First-principles data

Crystal  Space group  Theory  Result
ordered ScZrFeSi1.5Ge0.5  Cm  DFT-HSE06  mean atomic volume 16 Å³/atom
ordered Cs0.5K0.5NaTe  P4mm  DD-PBE0  calculated widest DOS gap near the Fermi level E_F 3.175 eV; calculated HOMO-LUMO gap 3.175 eV